Simulation summary

We ran DFT-r2SCAN on tetragonal Sr$_5$Rh$_2$Pd$_2$Ge$_4$H$_5$F (I-4m2) and found that its middle plasma frequency divided by the lowest is 9.8.